{"compound": "α-MoSi₂", "method": "r2SCAN (VASP)", "remark": "not checked against measurements", "(ρ₀λ)_a, constant mean free path [×10⁻¹⁶ Ω m²]": 64.9, "(ρ₀λ)_c, constant mean free path [×10⁻¹⁶ Ω m²]": 50.5, "(ρ₀λ)_avg, average over transport directions, constant mean free path [×10⁻¹⁶ Ω m²]": 59.3}
{"compound": "gaseous WCl5(OH2)", "system": "name: aquapentachlorotungsten", "method": "ωB97X-D3(BJ)", "highest Hirshfeld spin population among the chlorine atoms": 0.09, "Hirshfeld spin population on the aqua ligand": 0.01}
{"compound": "TiN(111) slab capped by a complete O plane in place of the next N plane, with one O–H bond per three capping O atoms", "system": "F atom (bonded to Mo, and to Ti of the surface; accepting an H bond from O; one of 3 alike) of intact adsorbed MoF6, coverage 1.08 per nm²", "method": "r2SCAN ΔSCF on r2SCAN+rVV10 geometries", "remark": "not checked against measurements; an idealized termination; may be in another magnetic state; a bond of the surface opens", "F 1s binding energy plus the adsorbate-free surface's work function minus the 1s binding energy of F bonded to Mo in gaseous MoF₆ [eV]": -5.20, "initial-state term of ΔE_B(F 1s) relative to F attached to Mo in MoF₆ gas, after adding the work function Φ of the adsorbate-free surface [eV]": -2.51, "F 1s BE shift due to final-state effects, referenced to F bound to Mo in MoF₆ vapor (WF of the adsorbate-free surface added to the BE) [eV]": -2.69}
{"compound": "Si-O bond breaking by HF(aq) in SiO₂ modeled as a Si(OSiH₃)₂(OCH₃)-OSiH₃ cluster", "system": "3 further explicit waters, etchant at 1 mol/L, associative path", "method": "PBE0-D3(BJ)/SMD//B3LYP-D4", "remark": "this method missed its lab check; the change with temperature is unreliable", "log10 of the Eyring rate constant per bond (s⁻¹) at 80 °C and 1 M etchant": 0.8}
{"compound": "elementary step cyclo[CH₂CH₂CH₂CH₂CH₂CH₂]* → cyclo[CH₂CH₂CH₂CH₂CH₂CH]* + H* on the Ru(101̄1) surface", "method": "r2SCAN+rVV10//rev-vdW-DF2", "remark": "the same calculation in rev-vdW-DF2 missed its lab check", "E_TS − E_IS, with the adsorbed reactant as initial state [eV]": 0.56, "apparent activation energy relative to the gas-phase reactant [eV]": -0.34}
{"compound": "Ta", "space_group": "Im-3m", "system": "Bi on Ta's site at the 1/2⟨111⟩ edge dislocation, Burgers vector 1/2⟨111⟩, line along ⟨112⟩, glide plane (110), one defect per 8.0 Å of line", "method": "RPBE on PBEsol geometries", "remark": "the same calculation in r2SCAN missed its lab check", "segregation energy to the dislocation, sign chosen so that positive means attraction [eV]": 0.50}
{"compound": "reaction (Cp)* → cyclo[CCHCHCHCH]* + H* on Rh(111) precovered with 9.9 O per nm²", "system": "1.01 nm² cell", "method": "RPBE//rev-vdW-DF2", "remark": "the layer rearranges into a higher form than its reference, and a lower one may exist; the search may have missed a lower arrangement of the layer", "E_TS − E_IS, with the adsorbed reactant as initial state [eV]": 1.37, "reverse E_a relative to isolated adsorbed products [eV]": 0.25, "ΔΔE_TS (covered − clean, each vs. gas phase) [eV]": 1.93}
{"compound": "non-crystalline SiCN hydrogenated to 21 at.% H (cell formula Si₄₆N₃₂C₂₆H₂₈)", "system": "reaction Si-C + NH3 → Si-NH2 + H-C of one molecule with one Si-C bond, at one 1.91 Å bond picked for a low product, with the attacked Si bonded to 2 N and 2 C, and the leaving C to 1 H and 3 Si at angles of 84°, 114° and 122° to the bond", "method": "r2SCAN+rVV10", "remark": "the glass is a bond-switching model; this glass's gap and easiest reactions may be those of defects", "ZPE correction to the energy of the reactant complex (relative to the isolated molecule and pristine glass) [eV]": 0.16, "zero-point energy (ZPE) contribution to the transition state energy, referenced to the isolated molecule and the empty glass [eV]": 0.08, "ZPE correction to the reaction energy (from the gas-phase molecule and pristine glass) [eV]": 0.16}
{"compound": "bare Mo(110) surface", "system": "diethylzinc adsorbed on a full inhibitor layer of (dimethylamino)trimethylsilane (bound by SiMe3(NMe2) → SiC5H14N* + ½ H2; 2.0 per nm²), 1.54 nm² cell", "method": "transition-state theory on r2SCAN+rVV10", "remark": "not checked against measurements; the adsorbed precursor has a lower state, perhaps behind a barrier; the inhibitors move aside, over an unknown barrier; with estimated vibrations", "Arrhenius activation energy of molecular desorption at 250 °C [eV]": 1.19, "log10 of the pre-exponential factor for molecular desorption in s⁻¹ at 250 °C": 17.0, "log10(k_des/s⁻¹) for molecular desorption at 150 °C": 2.8, "log10(k_des/s⁻¹) for molecular desorption at 250 °C": 5.6, "log10(k_des/s⁻¹) for molecular desorption at 350 °C": 7.4}
{"compound": "amorphous InGaZnO4", "system": "O atom (bonded to 2 Ga and 1 Zn; 3.83 Å from the defect) at an O vacancy holding one H (charge -1; as H on metal; the missing O was bonded to 2 Ga and 1 Zn; nearest metals Ga at 1.6 Å, Zn at 1.6 Å, Ga at 1.9 Å, Zn at 3.6 Å and Ga at 3.8 Å)", "method": "r²SCAN", "remark": "such values missed their lab check; a learned potential made the glass; metals trap two of the electrons, and in HSE06 such forms are almost never as stable as charge +1; includes a lasting rearrangement of the glass", "electric quadrupole coupling constant C_Q of the O-17 nucleus [MHz]": 4.60, "asymmetry parameter of the nuclear quadrupole interaction": 0.70}
{"compound": "bare Cu(111)", "system": "RuO4 adsorbed on a full inhibitor layer of 1,3-dimethylimidazol-2-ylidene (bound by IMe → C5H7N2* + ½ H2; 3.4 per nm²), 1.48 nm² cell", "method": "rev-vdW-DF2//r2SCAN+rVV10", "remark": "not checked against measurements; the inhibitors move aside, over an unknown barrier", "molecular adsorption energy (negative if bound) [eV]": -2.38}
{"compound": "clean RuAl(110) surface", "system": "surface Al atom (bonded to 6 Ru and 3 Al, and to Cl of the adsorbate; level with the adsorbate-free surface's top heavy atom; one of 2 alike) beside reacted SiMe2Cl2 (split into C2H6Si (on Ru) and 2 × Cl (on Al and Ru)), coverage 1.00 per nm²", "method": "r2SCAN ΔSCF on r2SCAN+rVV10 geometries", "remark": "its lab check passed, but had no case like this; other products may be lower", "Al 2p3/2 binding energy shift relative to the substrate peak [eV]": 0.61, "initial-state contribution to the Al 2p3/2 core-level shift relative to the substrate peak [eV]": 0.75, "final-state (screening) contribution to the Al 2p3/2 binding energy shift from the substrate line [eV]": -0.14}
{"compound": "zinc-blende BP", "space_group": "F-43m", "system": "O on P's site, charge +1, no free-carrier scattering, 1e20 defects/cm³", "method": "PBEsol (partly with r2SCAN force constants) + T-matrix and Boltzmann transport", "remark": "the same calculation in r2SCAN missed its lab check on dopants that give free carriers", "mode-averaged phonon-defect scattering rate at 1.5 THz with only the interatomic force constants (IFCs) perturbed [ns⁻¹]": 0.12, "mode-averaged phonon-defect scattering rate at 2 THz with only the interatomic force constants (IFCs) perturbed [ns⁻¹]": 0.40, "mode-averaged phonon-defect scattering rate at 3 THz with only the interatomic force constants (IFCs) perturbed [ns⁻¹]": 2.4, "mode-averaged phonon-defect scattering rate at 4 THz with only the interatomic force constants (IFCs) perturbed [ns⁻¹]": 11, "mode-averaged phonon-defect scattering rate at 6 THz with only the interatomic force constants (IFCs) perturbed [ns⁻¹]": 100, "mode-averaged phonon-defect scattering rate at 8 THz with only the interatomic force constants (IFCs) perturbed [ns⁻¹]": 79}
{"compound": "one Sn atom on a free-standing h-BN monolayer with a four-atom vacancy (one N atom plus its three nearest neighbors removed)", "method": "rev-vdW-DF2 on r2SCAN+rVV10 geometries", "remark": "the same calculation in r2SCAN+rVV10 missed its lab check", "maximum binding energy over all sites, relative to the free atom (positive = bound) [eV]": 5.96, "energy change from an adatom on the pristine sheet to the most stable site [eV]": -5.44}
{"compound": "isolated neutral Te–Lu atom pair", "system": "lowest electronic state found, head-on collision, by centre-of-mass energy", "method": "scalar-relativistic LDA", "remark": "not checked against measurements", "turning-point distance for a collision energy of 1000 eV [Å]": 0.736, "turning-point distance for a collision energy of 3000 eV [Å]": 0.543}
{"compound": "amorphous SiO2 with 4.1 OH per nm²", "system": "reaction O-[C3H9Si]* + TaCl5 → O-TaCl4* + [C3H9Si]Cl at a full inhibitor layer of (dimethylamino)trimethylsilane (bound by SiMe3(NMe2) + H* → SiC3H9* + C2H7N; 2.8 per nm²), less one molecule per cell,, 1.45 nm² cell", "method": "rev-vdW-DF2//r2SCAN+rVV10", "remark": "not checked against measurements; one patch of a glass that a learned potential made; the slab has a lower form", "TS energy relative to separated reactants [eV]": 1.11, "ΔE‡ (from the adsorbed state) [eV]": 1.73, "ΔE, separated reactants → adsorbed products [eV]": 0.00, "reaction energy from the separated reactants to the separated products [eV]": -0.26}
{"compound": "binding of HPO₄²⁻ to [Co(H₂O)₆]²⁺ yielding [Co(HPO₄)(H₂O)₅] + H₂O in aqueous solution", "system": "ligand, in any protonation state: phosphate", "method": "r2SCAN-D4/SMD//B3LYP-D4 with no outer waters", "remark": "the same calculation in ωB97M-V/SMD missed its lab check; the method's mean absolute error on like measurements is 8.8 log units; a structure keeps a stray imaginary mode", "binding constant expressed as log10 K at 25 °C": 14.5}
{"compound": "antipolar orthorhombic (Pbca) HfO2 with Ti on 37.5% of the cation sites", "system": "stress-free, one quasi-random Hf20Ti12O64 cell", "method": "GGA-PBEsol", "remark": "not checked against measurements", "ΔE relative to the monoclinic phase [meV per formula unit]": 82.3}
{"compound": "amorphous In-Ga-Zn oxide (In:Ga:Zn = 10:1:1)", "system": "O atom (bonded to 4 In; 3.90 Å from the defect) at interstitial H (charge +1; as a hydroxyl; nearest metals Ga at 2.4 Å, In at 2.6 Å, In at 2.9 Å, In at 3.1 Å and In at 3.3 Å)", "method": "r²SCAN", "remark": "such values missed their lab check; a learned potential made the glass; includes a lasting rearrangement of the glass", "electric quadrupole coupling constant C_Q of the O-17 nucleus [MHz]": 1.98, "asymmetry parameter of the nuclear quadrupole interaction": 0.58}
{"compound": "the product complex of the gas-phase silylation Rh(cod)Cp + SiH4 → Rh(SiH3)(cod) + CpH", "system": "singlet; cod: 1,5-cyclooctadiene", "method": "PBE0-D3(BJ)//ωB97X-D3(BJ)", "remark": "not checked against measurements", "H − H(separated reactants) at 298 K [kJ mol⁻¹]": 23.6}
{"compound": "3C-SiC (F-43m) with Sn on 1.56% of the Si sites (7.6×10²⁰ cm⁻³)", "system": "periodic array of neutral dopants, at the undoped r2SCAN lattice, no spin-orbit coupling", "method": "TASK on r2SCAN geometries", "remark": "not checked against measurements", "ΔE_V on doping (host-core aligned) [eV]": 0.016, "spectral weight retained by the valence band edge [%]": 95, "atom-projected weight of Sn at the valence band edge E_V [%]": 1.9, "dopant-induced CB edge shift (host-core reference) [eV]": 0.011, "spectral weight P_Km(k) of the conduction band edge state [%]": 99, "tin character of the conduction band edge [%]": 2.1}
{"compound": "HfO₂ (Pbcn, SG 60) with aluminum at 6.25% of cation sites, charge neutrality being kept by oxygen vacancies at 1.56% of oxygen sites", "system": "clamped to the polar phase's (001) plane at 0% biaxial strain, in its own lowest orientation, one quasi-random Hf30Al2O63 cell", "method": "r2SCAN+rVV10", "effective coordination of Al atoms": 5.4, "average bond distance of Al to its bonded neighbors [Å]": 1.921, "effective coordination of Hf atoms": 5.8, "average bond distance of Hf to its bonded neighbors [Å]": 2.089, "effective coordination of O atoms": 2.9, "average bond distance of O to its bonded neighbors [Å]": 2.077}
{"compound": "interstitial O in amorphous In-Ga-Zn-O with an In:Ga:Zn atomic ratio of 2:1:1", "system": "at a site where it rests at charge 0 as a peroxide ion, with O bonded to Ga at 2.01 Å, In at 2.18 Å, and O bonded to In at 2.20 Å, In at 2.21 Å, In at 2.60 Å", "method": "r²SCAN", "remark": "a learned potential made the glass; not checked against measurements, and a related check on crystals missed; a single hole may be bound too weakly; one site in one model", "acceptor level (0/-1) below E_c [eV]": 0.30, "double acceptor level (-1/-2) below E_c [eV]": 0.62, "acceptor level (0/-1) above E_v [eV]": 1.09, "double acceptor level (-1/-2) above E_v [eV]": 0.77}
{"compound": "clean Si(001)-2×1 with its top two layers of Ge", "system": "neutral Ga atom on Si's site, 2.36 nm² cell", "method": "RPBE//r2SCAN+rVV10", "remark": "r2SCAN+rVV10 missed its lab check", "third-layer segregation energy between the dimer rows, referenced to the ninth layer, negative if favourable [eV]": -0.65, "energy change on moving the atom from the ninth to the fourth layer, between dimer rows [eV]": -0.43, "E_seg, 9th → 4th layer, under a dimer row (negative if favorable) [eV]": -0.27, "energy of the atom in the sixth layer relative to the ninth layer [eV]": -0.16}